DFT results

Calculations on a (10-10)-oriented surface of O6RhSrTe (P-31c, No. 163) (Te (out of RhTe) termination above a half layer of O, a half layer of O, Rh (out of RhTe) and Sr2O4) with DFT (r2SCAN) yield a moment within spheres of topmost atoms (Rh) of 0.53 μB.

With r2SCAN+U, we obtain for a disordered solid solution of CaV0.75Mn0.25O3 (Pnma, No. 62) a mean sizes of spin moments in atomic spheres (Mn) of 3.01 μB and a mean sizes of spin moments in atomic spheres (V) of 0.56 μB.

Calculations on indium at the zinc position in AgZn2AlSe4 (silver zinc aluminum selenide) (I-42m, No. 121) (in the growth that favours it most) with r2SCAN with HSE06 band edges (remark: further charges may be stable) yield a formation energy with Fermi level in mid gap of 0.17 eV.

With r2SCAN+rVV10, we obtain for a (0001)-oriented surface of IrLa8S3Se4 (R-3m, No. 166) (4 La termination above IrS3) a work function of 3.37 eV.